DFT results

With HSEsol, we obtain for MnCoGa(110) [I4mm, tetragonal] (t_film = 8.3 Å) (remark: doubtful: the run may have ended in a false, metastable or unconverged electronic or spin state) a net spin moment of 1.7 μ_B/atom. With optB88-vdW, we obtain for Li substituting for Ge in GeSb2Te4 [R3m] (1 in 4) an energy of substitution of -0.9 eV. With HISS, we obtain for Sr2MnTeO6(100) [I4/m, tetragonal] (t_film = 5.6 Å) (remark: not the ground state) a maximum spin magnetic moment on a single atom of 2.702 μ_B. With PBEsol+SOC, we obtain for a neutral Br vacancy in KNaTeBr6 [P312] (27-atom cell) a M_tot per cell of 0.990 μ_B, a maximum spin magnetic moment on a single atom of 0.326 μ_B and a largest orbital moment magnitude on any atom of 0.024 μ_B. Calculations on neutral O in an interstitial position in Al6P3AsSb2 [Pm, monoclinic] (supercell of 24 atoms) with r²SCAN yield a calculated width of the largest electronic gap close to E_F of 1.085 eV and a calculated highest occupied to lowest unoccupied eigenvalue gap of 1.085 eV. With r²SCAN, we obtain for Cd substituting for Al in Ca2Zn3Ga4Al [P-4m2, tetragonal] (sublattice concentration 1/4) a D(E) averaged from about 0.4 eV below to about 0.4 eV above E_F of 0.289 states/eV per atom. Calculations on Al substituting for Ge (4-fold site) in Ca2Ir4CuGe3 [C222, orthorhombic] (sublattice concentration 1/9) with GGA-PBEsol yield an energy of substitution of -0.2 eV. Calculations on Se substituting for Te in Sc6IrTe2 [P31m, trigonal] (sublattice concentration 1/12) with DFT-LDA yield a D(E) averaged from about 0.4 eV below to about 0.4 eV above E_F of 1.012 states/eV per atom.